Within r²SCAN+rVV10, a ScPdSb(100)/TiO2(100) (P42/mnm) junction, coincidence cell 2 is found to have a work of separation of 1.52 J/m², a shortest distance across of 2.04 Å and an interface dipole of -1.27 eV.

Within r²SCAN+rVV10, R-3m Sb2Te3(0001) on R-3m Bi2Te3(0001) is found to have a work of separation of 0.326 J/m², a shortest distance across of 3.88 Å and an interface dipole of 0.0276 eV.

Pnma TiB(001) on Fm-3m Cu(111) was studied in r²SCAN+rVV10, where its work of separation equals 3.55 J/m², its shortest distance across equals 2.09 Å and its contact potential equals -1.20 eV.

a Pd4S(100)/Rb2PaF7(11-1) junction was studied in r²SCAN+rVV10, where its shortest distance across equals 2.23 Å and its interface dipole equals 1.32 eV.

Within r²SCAN+rVV10 with HSE06 band edges, hexagonal MoS2(0001) covered by BaMg2Bi2(0001) is found to have a valence offset (film less substrate) of 1.67 eV and a conduction offset (film less substrate) of 0.798 eV.

a MgI2(0001)/Si(111) junction was studied in r²SCAN+rVV10, where its shortest distance across equals 3.50 Å.

an Y3Ge4(001)/MnTe(0001) junction was studied in r²SCAN+rVV10 (remark: this method failed a lab check: work of separation), where its work of separation equals 0.625 J/m².

Within dielectric-dependent PBE0, amorphous B0.7Si0.3O1.65 on 4H-SiC (remark: a learned potential made the glass) is found to have a calculated insulator gap of 10.2 eV.